{"compound": "La3Rh4Ge4", "space_group": "Immm", "system": "r2SCAN-relaxed structure, a < b < c", "method": "LAK + Boltzmann transport with a constant mean free path", "remark": "the same calculation in r2SCAN missed its lab check; so anisotropic that a polycrystal's value can lie far from the mean", "apparent carrier density from the size of the mean Hall coefficient at 295 K [×10²² cm⁻³]": 3.38, "Hall mobility at 295 K per nm of mean free path [cm²/(V s)]": 0.786}